First-principles data

## RbAl2F7 (P2/c)
r2SCAN results
density: 3.58 g/cm³
energy above competing phases: 4 meV/atom
cohesive energy: 5.14 eV/atom

## Cu3 Ir5 (P-6m2, #187)
r2SCAN results
shear modulus: 136 GPa
Young's modulus: 350 GPa

## Co4 Fe3 Ir1 (Im-3m, #229)
r2SCAN results
net magnetic moment: 2.2 μB/atom

## Sc1 Si2 Zr1 (Amm2, #38)
r2SCAN results
density: 4.48 g/cm³
energy above competing phases: 11 meV/atom
cohesive energy: 5.68 eV/atom
states at Fermi level: 0.38 per eV per atom